## N-terminated rock-salt TaN(111) / hcp Ru(0001) junction, listed from the bottom up, matched at 3:4 surface cells, strained by up to 0.2%, each crystal's close-packed rows turned from the last one's by 30°
PBEsol + Landauer transport results
remark: the same calculation in r2SCAN missed its lab check on sharp joins of pure metals; an idealized interface
areal resistance: 2.03 fΩ m²
average interface reflection coefficient for electrons coming from the TaN below: 77.4 %
mean electron reflection probability for incidence from the upper Ru: 77.1 %
area-normalised Landauer conductance, G/A: 0.3807 ×10¹⁵ S/m²

## Σ25 (710)[001] symmetric tilt grain boundary in fcc Ir
PBEsol + Landauer transport results
remark: the same calculation in r2SCAN missed its lab check
areal resistance: 0.428 fΩ m²
mean electron reflection probability: 46.7 %
area-normalised Landauer conductance, G/A: 1.092 ×10¹⁵ S/m²

## the Σ61 (11 1 0)[001] symmetric tilt grain boundary in bcc W
LAK + Landauer transport results
remark: the same calculation in r2SCAN missed its lab check
areal resistance: 0.530 fΩ m²
mean electron reflection probability: 29.3 %
area-normalised Landauer conductance, G/A: 0.5523 ×10¹⁵ S/m²

## the Si-terminated fluorite NiSi2(111) / 8 N atoms per nm² / Si-terminated fluorite NiSi2(111) junction, listed from the bottom up, close-packed rows parallel, the two leads twinned
PBEsol + Landauer transport results
remark: the same calculation in r2SCAN missed its lab check on sharp joins of pure metals; an idealized interface; a lower structure may exist
areal resistance: 6.01 fΩ m²
mean electron reflection probability: 78.6 %
area-normalised Landauer conductance, G/A: 0.1307 ×10¹⁵ S/m²

## the Σ13 (510)[001] symmetric tilt grain boundary in bcc Ta
LAK + Landauer transport results
remark: the same calculation in r2SCAN missed its lab check
areal resistance: 0.573 fΩ m²
mean electron reflection probability: 49.2 %
area-normalised Landauer conductance, G/A: 0.8584 ×10¹⁵ S/m²

## the Σ25 (534)[11-2] symmetric tilt grain boundary in CsCl-type RhAl
LAK + Landauer transport results
remark: the same calculation in r2SCAN missed its lab check on pure metals' clean boundaries
areal resistance: 3.22 fΩ m²
mean electron reflection probability: 56.8 %
area-normalised Landauer conductance, G/A: 0.1761 ×10¹⁵ S/m²

## the L12 Al3Sc(111) / 3.5 F atoms per nm² / L12 Al3Sc(111) junction, listed from the bottom up, close-packed rows parallel, the two leads aligned
PBEsol + Landauer transport results
remark: the same calculation in r2SCAN missed its lab check on sharp joins of pure metals; an idealized interface
areal resistance: 1.89 fΩ m²
mean electron reflection probability: 50.6 %
area-normalised Landauer conductance, G/A: 0.2672 ×10¹⁵ S/m²

## [1-210](50-51) symmetric tilt GB (tilt axis, then GB plane) in hcp Ru
LAK + Landauer transport results
remark: the same calculation in r2SCAN missed its lab check
areal resistance: 0.508 fΩ m²
mean electron reflection probability: 42.2 %
area-normalised Landauer conductance, G/A: 0.8300 ×10¹⁵ S/m²

## CsCl-type RuAl(110) / 4 atomic planes of bcc W(110) / CsCl-type RuAl(110) junction, listed from the bottom up, matched at 2:4:2 surface cells, strained by up to 3.9%, close-packed rows parallel
r²SCAN + Landauer transport results
remark: this method missed its lab check on sharp joins of pure metals; an idealized interface; it has moments that may be an artifact
areal resistance: 6.19 fΩ m²
mean electron reflection probability: 89.1 %
area-normalised Landauer conductance, G/A: 0.1441 ×10¹⁵ S/m²

## Σ83 (735)[11-2] symmetric tilt grain boundary in fcc Al
PBEsol + Landauer transport results
remark: the same calculation in r2SCAN missed its lab check
areal resistance: 0.350 fΩ m²
mean electron reflection probability: 34.1 %
area-normalised Landauer conductance, G/A: 0.9722 ×10¹⁵ S/m²

## the asymmetric 88° grain boundary (9 2 -1)/(-4 3 -19) in C11b WSi2
r²SCAN + Landauer transport results
remark: this method missed its lab check on pure metals' clean boundaries; a form of nearly equal energy has another resistance; sensitive to the cell, as the crystal has few channels
areal resistance: 20.6 fΩ m²
mean electron reflectance with the (9 2 -1) grain as the incident side: 72.4 %
mean electron reflectance with the (-4 3 -19) grain as the incident side: 76.7 %
area-normalised Landauer conductance, G/A: 0.03619 ×10¹⁵ S/m²

## C11b MoSi2(110) / Si-terminated fluorite NiSi2(111) junction, listed from the bottom up, matched at 3:4 surface cells, strained by up to 1.5%, close-packed rows parallel
PBEsol + Landauer transport results
remark: the same calculation in r2SCAN missed its lab check on sharp joins of pure metals; an idealized interface; sensitive to the cell, as the crystal has few channels; a lower structure may exist
areal resistance: 8.35 fΩ m²
average interface reflection coefficient for electrons coming from the MoSi2 below: 38.4 %
mean interface reflection probability for electrons from the upper NiSi2: 87.2 %
area-normalised Landauer conductance, G/A: 0.07521 ×10¹⁵ S/m²

## (312) twin–matrix interface in NiSi (structure type MnP)
PBEsol + Landauer transport results
remark: the same calculation in r2SCAN missed its lab check on pure metals' clean boundaries; a lower structure may exist
areal resistance: 2.36 fΩ m²
mean electron reflection probability: 60.2 %
area-normalised Landauer conductance, G/A: 0.2554 ×10¹⁵ S/m²

## Σ13 (320)[001] symmetric tilt grain boundary in bcc Nb
LAK + Landauer transport results
remark: the same calculation in r2SCAN missed its lab check
areal resistance: 0.516 fΩ m²
mean electron reflection probability: 48.9 %
area-normalised Landauer conductance, G/A: 0.9488 ×10¹⁵ S/m²

## hcp Ru(0001) / Lu-terminated C15 Al2Lu(111) junction, listed from the bottom up, matched at 4:1 surface cells, strained by up to 0.4%, close-packed rows parallel
LAK + Landauer transport results
remark: the same calculation in r2SCAN missed its lab check on sharp joins of pure metals; an idealized interface; may not be converged
areal resistance: 2.66 fΩ m²
mean electron reflection probability for incidence from the lower Ru: 84.6 %
mean interface reflection probability for electrons from the upper Al2Lu: 51.5 %
area-normalised Landauer conductance, G/A: 0.2557 ×10¹⁵ S/m²

## the (31-42) twin boundary in hcp Ti
r²SCAN + Landauer transport results
remark: this method missed its lab check; may depend on the cell's size
areal resistance: 3.09 fΩ m²
mean electron reflection probability: 65.2 %
area-normalised Landauer conductance, G/A: 0.2108 ×10¹⁵ S/m²